Simulation summary

According to DFT-r2SCAN, the (110) PtCu2Al surface [#216] (4.2 Å film) has a surface energy of 1.57 J/m².
At the r²SCAN+SOC level, the (010) surface of BaSrMgAs2 [Cmc21] (17.3 Å film) (remark: doubtful: it includes the strain energy of another functional's geometry) shows a surface energy of 0.71 J/m².
At the DFT-HSE06 level, the (100) Ba6CaMg surface [#139] (6.4 Å film) (remark: doubtful: it includes the strain energy of another functional's geometry) shows a surface energy of 0.29 J/m².
According to PET-OMat-S (machine-learned potential), the (110) surface of TiFe2Rh [F-43m] (4.2 Å film) has a surface energy of 2.01 J/m².
According to WC, the (100) Pb2Sn2SeTe3 surface [#12] (21.8 Å film) (remark: doubtful: it includes the strain energy of another functional's geometry) has a surface energy of 0.46 J/m².
At the DFT-PBEsol level, the (100) Ca2ZnNAs surface [#11] (19.0 Å film) shows a surface energy of 0.78 J/m².
At the DFT-PBEsol level, the (100) BaScSn surface [#129] (7.4 Å film) shows a surface energy of 0.85 J/m².
According to HISS, the (110) MgY2Sc surface [#99] (7.4 Å film) (remark: doubtful: it includes the strain energy of another functional's geometry) has a surface energy of 1.05 J/m².
According to BEEF-vdW, the (100) EuCuOSe surface [#129] (3.9 Å film) (remark: doubtful: it includes the strain energy of another functional's geometry) has a surface energy of 0.53 J/m².
According to DFT-HSE06, the (100) Sc8Hf2Zr surface [#2] (15.8 Å film) (remark: doubtful: it includes the strain energy of another functional's geometry) has a surface energy of 1.22 J/m².
At the DFT-PBEsol level, the (11-20) Co2PtTe6 surface [#162] (6.7 Å film) shows a surface energy of 0.76 J/m².
According to r²SCAN+SOC, the (11-20) surface of Y4PtZn2Al [R-3m] (5.0 Å film) (remark: doubtful: it includes the strain energy of another functional's geometry) has a surface energy of 1.10 J/m².